Calculated properties

According to transition-state theory on RPBE//r²SCAN+rVV10, the reaction Al(CH3)2* → AlCH3* + CH3* (decomposition of an adsorbed fragment; the group's CH3 moves to a surface Ge atom that is three or more bonds from its site, and its Al atom bonds to a surface Ge atom that is bonded to its site) at neighbouring atoms of two dimers in one row (Ge-Al(CH3)2 and Ge-CH3) on (001)-(2×1) surface of Ge, clean away from the reaction site (surface supercell of 2.56 nm²) (remark: r2SCAN+rVV10 missed its lab check on barriers; a higher saddle may lie on the way; may be too high, as neighbouring dimers tilt alike at a saddle; the surface rearranged as it relaxed) has a log10 of the rate constant of crossing the barrier in s⁻¹ (from an intermediate, 300 °C) of 7.3, a log10 of the rate constant of crossing the barrier in s⁻¹ (from an intermediate, 400 °C) of 8.2 and a log10 of the rate constant of crossing the barrier in s⁻¹ (from an intermediate, 500 °C) of 8.8.